{"formula": "FeP4", "case": "thin film exposing the (110) face, about 9 Å thick, with Sb for the outermost P", "xc": "HSE", "electron affinity (EA) [eV]": 3.64}
{"formula": "In2S3", "sg": "I41/amd", "case": "Se substituting for S (site 1 of 3), 1 in 24", "xc": "r²SCAN", "ΔE_sub [eV]": 0.31}
{"formula": "HfTeSe4", "sg": "C2/m", "case": "neutral Te vacancy, 36-atom cell", "xc": "HSE06+D3(BJ)", "remark": "doubtful: the cell, or its vacuum, may be too small for this result", "calculated max. energy gap near E_F [eV]": 1.054, "calculated E_gap (HOMO-LUMO) [eV]": 1.054}
{"formula": "(11-20) GeRuTa surface", "sg": "P-6m2", "case": "6.4 Å film", "xc": "GGA-PBEsol", "work function [eV]": 4.63}
{"formula": "(001) CaO5Sr4 surface", "sg": "I4/m", "case": "5.1 Å film", "xc": "HSE", "calculated minimum direct band gap [eV]": 3.323}
{"formula": "Br4I2K2Te", "sg": "C2/m", "xc": "HSE", "volume [Å³/atom]": 39.5}
{"formula": "AsFe3", "sg": "Pm-3m", "xc": "LDA", "remark": "doubtful", "G_Hill [GPa]": 29.64, "E_VRH [GPa]": 85.67, "c11 [GPa]": 275.9, "c12 [GPa]": 251.1, "c44 [GPa]": 52.51, "MAE (positive for easy axis) [meV per atom]": 0.000}
{"formula": "Co3Cu2Ni2", "sg": "R3m", "xc": "GGA-PBEsol", "electronic density of states near the Fermi level (within about 0.4 eV) [states/eV per atom]": 0.981, "DOS spin polarization near E_F [%]": -58.43, "maximum site-projected spin moment [μ_B]": 1.659}
{"formula": "Au10HfTiZn8", "sg": "I4/mmm", "xc": "r²SCAN", "mass density [g/cc]": 13.98, "mean NN distance [Å]": 2.745, "Hf–neighbour distance averaged over the 14 closest atoms [Å]": 3.030, "Ti–neighbour distance averaged over the 14 closest atoms [Å]": 3.028}
{"formula": "(11-20) AsBeLi surface", "sg": "P63mc", "case": "5.8 Å film", "xc": "rev-vdW-DF2", "remark": "doubtful: it includes the strain energy of another functional's geometry", "specific surface energy [J/m²]": 0.99}
{"formula": "As3In5S3", "sg": "Pm", "case": "neutral V_In (next to 3 As and 1 S), 33-atom cell", "xc": "HSE", "remark": "doubtful", "M_tot per cell [μ_B]": 0.500, "maximum site-projected spin moment [μ_B]": 0.169}
{"formula": "HfS10Ti4", "sg": "P-3m1", "case": "neutral V_S (site 3 of 5), 45-atom cell, from the pure elements", "xc": "r2SCAN+D3(BJ)", "formation energy E_f [eV]": 2.43}